First-principles data

[SOGGA] AsBaPd (space group P-6m2): E_form = -0.92 eV atom⁻¹
[WC] F6HfLiRb (space group P312) (remark: doubtful: it includes the strain energy of another functional's geometry): E_form = -3.45 eV atom⁻¹
[optB88-vdW] WRu2Co (space group Pmm2) (remark: doubtful: it includes the strain energy of another functional's geometry): E_form = -0.02 eV atom⁻¹
[rev-vdW-DF2] NbW3S4Te4 (space group Pm): E_form = -0.55 eV atom⁻¹
[GGA-PBEsol] Ge3InO (space group Cmcm): E_form = -0.12 eV atom⁻¹
[GGA-PBEsol] CHf2Pt6 (space group Fm-3m): E_form = -0.46 eV atom⁻¹
[HSE06 hybrid DFT] BiLaSbY (space group R3m): E_form = -1.34 eV atom⁻¹
[r2SCAN+SOC] Pb3Se2SnTe2 (space group P4/mmm) (remark: doubtful: it includes the strain energy of another functional's geometry): E_form = -0.46 eV atom⁻¹
[MACE-MPA-0 (machine-learned potential)] AgCa2O6Ru (space group R3): E_form = -1.72 eV atom⁻¹
[PET-MAD-S 1.6 (machine-learned potential)] AsBInSb (space group P4/mmm): E_form = 0.77 eV atom⁻¹
[r2SCAN meta-GGA] Al3Fe4GaNb4Ru4 (space group P-43m): E_form = -0.44 eV atom⁻¹
[r2SCAN+D3(BJ)] SnZr3S4Se4 (space group P3m1): E_form = -1.37 eV atom⁻¹
[PET-OMAD-S (machine-learned potential)] Mo5W (space group P-3m1): E_form = 0.00 eV atom⁻¹
[rev-vdW-DF2] Zr3VS2Se6 (space group P3m1): E_form = -1.23 eV atom⁻¹
[HSE06 hybrid DFT] Pb2Hg3SeTe4 (space group I4mm) (remark: doubtful: it includes the strain energy of another functional's geometry): E_form = -0.19 eV atom⁻¹
[GGA-PBEsol] Mg2ZnTe3 (space group Immm): E_form = -0.57 eV atom⁻¹
[rev-vdW-DF2] Ag9Li (space group Pmmm) (remark: doubtful: it includes the strain energy of another functional's geometry): E_form = -0.04 eV atom⁻¹
[r2SCAN+rVV10] CuO3Y (space group R-3c) (remark: doubtful: it includes the strain energy of another functional's geometry): E_form = -2.32 eV atom⁻¹
[GGA-PBEsol] SrNbAsO2 (space group P4/mmm): E_form = -1.90 eV atom⁻¹
[r2SCAN meta-GGA] PtSi3TiW (space group Amm2): E_form = -0.29 eV atom⁻¹
[PET-MAD-S 1.6 (machine-learned potential)] Nb2TaAu2 (space group I4/mmm): E_form = -0.18 eV atom⁻¹
[GGA-PBEsol] AsNi2GaO6 (space group R3): E_form = -1.19 eV atom⁻¹
[RPA@r2SCAN] Al3C5W2 (space group R-3m): E_form = 0.21 eV atom⁻¹
[GGA-PBEsol] Ga2SeSi (space group I-42d): E_form = -0.23 eV atom⁻¹